According to r²SCAN, GaCs₃F₆ (space group Fm3̄m) has a total magnetic moment per atom of 0.0 μ_B/atom.
At the G0W0 with spin-orbit coupling level, MgKAs (space group P6₃/mmc) shows a calculated VBM–CBM gap of 1.9 eV.
At the r2SCAN+rVV10 level, potassium hexafluorotitanate (K₂TiF₆) (space group P3̄m1) shows a static dielectric constant of 7.
At the HSE level, BeMgTe₂ (space group I4̄2d) shows a calculated VBM–CBM gap of 2.9 eV.
According to r²SCAN, Cs2PbF6 (space group P-3m1) has an electronic dielectric constant of 2.35, a lowest zone-center optical phonon frequency of 58 cm⁻¹ and a highest zone-centre vibrational frequency including the LO shift of 506 cm⁻¹.
At the r²SCAN level, AgYS₂ (space group R3m) shows a density of 4.57 g/cc, a decomposition energy ΔEd (compound minus competing phases) of 38 meV per atom and a cohesive energy (E_coh) of 4.75 eV per atom.
At the HSE level, elpasolite CLYB shows a calculated min. direct gap of 5.28 eV. When it is measured, the band gap is 5.7 eV.
At the Boltzmann equation in r2SCAN level, ZnNaAs (space group P4/nmm) shows a r2SCAN direction-averaged lattice thermal conductivity κL at room temperature of 2.64 W/m-K.
According to r²SCAN, MgIr2B2 (space group I4/mmm) has a mean atomic volume of 12 Å³ per atom.
At the anisotropic Eliashberg theory in r2SCAN level, In₃ZnBa (space group I4mm) shows a Tc (anisotropic Eliashberg, r2SCAN) of 0.3 K.
At the r2SCAN's bands fitted to HSE06's (with spin-orbit coupling) level, InMg₂AgS₄ (space group Pmn2₁) (temperature: 300, bands: hse06, carriers: holes, doping: 19) shows a HSE06+SOC band gap of the bands used of 2.87 eV.
According to r2SCAN+rVV10, Ba2BiCl (space group R-3m) has an E_f of -1.8 eV per atom.